First-principles data

* triclinic In₅Al₂As₇ (P1), neutral V(Al) (site 2 of 2), 28-atom cell, μi = μi(pure element): PBEsol E_f 3.51 eV
* CdHgSe2 (I-42d), neutral Cd interstitial, 32-atom cell, from the pure elements: MS1 (remark: doubtful: it includes the strain energy of another functional's geometry) E_f 1.11 eV
* orthorhombic Hf₂TiNi₄Ge₄ (Immm), neutral Ti(Ni), 33-atom cell, μi = μi(pure element): r²SCAN+rVV10 (remark: doubtful: it includes the strain energy of another functional's geometry) E_f 1.57 eV
* orthorhombic ordered W₀.₅Mo₀.₅Si₀.₅Ge₁.₅ (Amm2), neutral Si(W), 36-atom cell, μi = μi(pure element): PET-OMAD-S (machine-learned potential) E_f 3.11 eV
* orthorhombic FeCo₅Al₆ (Cmmm), neutral Bᵢ, 36-atom cell, μi = μi(pure element): HSE06 (remark: doubtful: it includes the strain energy of another functional's geometry) E_f 3.37 eV
* tetragonal RuAuZn₂ (P4/mmm), neutral V(Zn), 32-atom cell, μi = μi(pure element): PET-MAD-S 1.6 (machine-learned potential) E_f 1.99 eV
* ScPS₄ (scandium thiophosphate), neutral V(S) (site 2 of 4) in a sheet, 36-atom cell, μi = μi(pure element): SevenNet-0 (machine-learned potential) E_f 0.87 eV
* tetragonal ZrWO₄ (I4₁/amd), neutral Neᵢ, 24-atom cell, μi = μi(pure element): r²SCAN-L (remark: doubtful: it includes the strain energy of another functional's geometry) E_f 3.50 eV
* TiTaCN (R3m), neutral C vacancy, 28-atom cell, from the pure elements: r2SCAN E_f 1.63 eV
* monoclinic SnGe₁₃ (Cm), neutral V(Ge) (site 8 of 13), in the germanium-rich limit, using a cell of 42 atoms: PET-OMat-S (machine-learned potential) E_f 2.45 eV
* rhombohedral CsRb₂Ag₃As₂ (R3̄m), neutral V(As), 32-atom cell, μi = μi(pure element): PBEsol (remark: doubtful) E_f 2.46 eV
* monoclinic SrPdPO₅ (C2/c), neutral V(O) (site 3 of 3), 32-atom cell, μi = μi(pure element): HSE06 (remark: doubtful: it includes the strain energy of another functional's geometry) E_f 3.65 eV
* Pb4SSe2Te (P2/m), neutral Se-on-S antisite, 32-atom cell, from the pure elements: HSE06 (remark: doubtful: it includes the strain energy of another functional's geometry) E_f -0.20 eV
* MgZn7S8 (P3m1), neutral Zn vacancy (site 1 of 3), 32-atom cell, from the pure elements: N12 E_f 4.38 eV
* Ca2InBi5 (I4/mmm), neutral In interstitial, 32-atom cell, from the pure elements: AM05 (remark: doubtful: it includes the strain energy of another functional's geometry) E_f 1.14 eV
* cubic Ti₂WAl (Fm3̄m), neutral Al(W), 32-atom cell, μi = μi(pure element): HSE06 (remark: doubtful: it includes the strain energy of another functional's geometry) E_f -1.62 eV
* tetragonal Y₂IrRh (P4/mmm), neutral V(Ir), 32-atom cell, μi = μi(pure element): MACE-MPA-0 (machine-learned potential) E_f 1.26 eV
* rhombohedral Ti₃Nb₂Al₂C₃ (R3̄m), neutral Nᵢ, 40-atom cell, μi = μi(pure element): rMS-RPBEl (remark: doubtful: it includes the strain energy of another functional's geometry) E_f 0.08 eV
* trigonal RuNiCu₈Al₂ (P3m1), neutral Ru(Cu) (site 8 of 8), 36-atom cell, μi = μi(pure element): PBEsol E_f 0.05 eV
* Sc2S3 (C2/c), neutral Sc vacancy (site 1 of 2), 30-atom cell, Sc-rich: PBEsol (remark: doubtful) E_f 8.41 eV
* orthorhombic PtNi₃ (Cmmm), neutral V(Ni) (site 2 of 3), in the nickel-rich limit, using a cell of 32 atoms: r2SCAN E_f 1.33 eV
* tetragonal LaRuGe₃ (I4mm), neutral V(La), 25-atom cell, μi = μi(pure element): r²SCAN+D3(BJ)+SOC (remark: doubtful: it includes the strain energy of another functional's geometry) E_f 5.46 eV
* Ba4As2ClI (P2/m), neutral Cl vacancy, 32-atom cell, from the pure elements: r2SCAN E_f 4.67 eV
* cubic LaScAl₂ (Fm3̄m), neutral Sc(Al), 32-atom cell, μi = μi(pure element): HSE06 (remark: doubtful: it includes the strain energy of another functional's geometry) E_f 0.86 eV
* orthorhombic Pt₂Ni₃CuAl₆ (Amm2), neutral V(Al) (next to 6 Al, 4 Ni and 4 Pt), 24-atom cell, μi = μi(pure element): BEEF-vdW (remark: doubtful: it includes the strain energy of another functional's geometry) E_f 1.58 eV
* In4Ga3Sb7 (Imm2), neutral Ga vacancy (site 2 of 3), 28-atom cell, from the pure elements: MACE-MPA-0 (machine-learned potential) E_f 1.53 eV
* rhombohedral ordered In₀.₂Ga₀.₈P₀.₈As₀.₂ (R3m), neutral As(Ga) (site 4 of 4), 30-atom cell, μi = μi(pure element): r2SCAN E_f 2.62 eV
* ScNbGe (I4/mmm), neutral Ge vacancy, 30-atom cell, from the pure elements: r2SCAN E_f 3.50 eV
* tetragonal ZrIr₂Pd (P4/mmm), neutral V(Pd), 32-atom cell, μi = μi(pure element): r²SCAN-L (remark: doubtful: it includes the strain energy of another functional's geometry) E_f 2.21 eV
* monoclinic ordered Sn₀.₅Ge₀.₅S₀.₂₅Te₀.₇₅ (Pm), neutral Ge(Sn) (2-fold site), 32-atom cell, μi = μi(pure element): rVV10 E_f 0.55 eV
* Zn6S5Se (Pm), neutral S interstitial, 24-atom cell, from the pure elements: PBEsol E_f 2.36 eV
* tetragonal Zr₂RuGe₂ (P4/mbm), neutral V(Zr), 30-atom cell, μi = μi(pure element): r2SCAN E_f 3.34 eV